Simulation summary

According to HSE06, a pair made of a Mn-on-Ga substitution and a Cd-on-Ga substitution in GaN (gallium nitride) (charge -1, spin 2, about Cs symmetry, nucleus: Ga with 4 N at 1.92 to 1.96 Å, 3.2 Å from the atom with the most spin, mean of 2 alike) (remark: the isotropic part lacks core polarization) has a smallest-magnitude principal value of the ⁶⁹Ga hyperfine tensor of 11.4 MHz, a ⁶⁹Ga A-tensor eigenvalue of intermediate magnitude of 12.4 MHz and a largest-magnitude principal value of the ⁶⁹Ga hyperfine tensor of 14.6 MHz.
At the HSE06 level, an Ag-on-Ga substitution in GaAs (gallium arsenide) (charge -1, spin 1/2, about C1 symmetry, nucleus: Ga with 4 As at 2.43 to 2.47 Å, 2.43 Å from the atom with the most spin) (remark: sensitive to the k-mesh; the isotropic part lacks core polarization) shows a smallest-magnitude principal value of the ⁶⁹Ga hyperfine tensor of -29.4 MHz, a ⁶⁹Ga A-tensor eigenvalue of intermediate magnitude of -35.6 MHz and a largest-magnitude principal value of the ⁶⁹Ga hyperfine tensor of -37.6 MHz.
According to HSE06, a pair made of a substitutional Ga impurity and a substitutional Au impurity in Si (silicon) (charge -1, spin 1/2, about Cs symmetry, nucleus: Ga with 3 Si at 2.39 Å and 1 Au at 2.65 Å, part of the defect, 3.89 Å from the atom with the most spin) (remark: the isotropic part lacks core polarization) has a smallest-magnitude principal value of the ⁶⁹Ga hyperfine tensor of -18.2 MHz, a ⁶⁹Ga A-tensor eigenvalue of intermediate magnitude of -23.3 MHz and a largest-magnitude principal value of the ⁶⁹Ga hyperfine tensor of -30.1 MHz.
According to HSE06, a pair made of a Li-on-Ga substitution and a F-on-O substitution in monoclinic gallium oxide (charge +2, spin 3/2, on the Ga site with 4 O at a mean 1.84 Å and the O site with 4 Ga at a mean 2.01 Å, about Cs symmetry, nucleus: Ga with 4 O at 1.82 to 1.89 Å, 3.55 Å from the atom with the most spin, mean of 2 alike) (remark: the ground state is unsure; the isotropic part lacks core polarization) has a smallest-magnitude principal value of the ⁶⁹Ga hyperfine tensor of -24.9 MHz, a ⁶⁹Ga A-tensor eigenvalue of intermediate magnitude of -25.9 MHz and a largest-magnitude principal value of the ⁶⁹Ga hyperfine tensor of -26.4 MHz.